ordered Hf$_{0.75}$Ti$_{0.25}$Se$_2$ [P$\bar{3}$m1] was studied in LDA (remark: doubtful: it includes the strain energy of another functional's geometry), where its mixing enthalpy with respect to P$\bar{3}$m1 HfSe$_2$ and P$\bar{3}$m1 TiSe$_2$ equals 14.08 meV atom⁻¹.